Calculated properties

When PbTiCSe [R3m] (+0.75% biaxial strain in the (0001) plane) is calculated with rev-vdW-DF2, the strain normal to the (0001) plane is -0.536 %.

We ran PBE+D3(BJ) on ordered AlSe0.5S0.5 [P-6m2] (biaxially strained by +4.5% in the (0001) plane) and found that its strain normal to the (0001) plane is -2.559 %.

When CdHgSTe [R3m] (-1.5% biaxial strain in the (0001) plane) is calculated with DFT (PBE), the strain normal to the (0001) plane is 1.152 %.

When MgNi2O3 [P-3m1] (biaxially strained by -2% in the (0001) plane) is calculated with DFT (PBEsol), the strain normal to the (0001) plane is 1.934 %.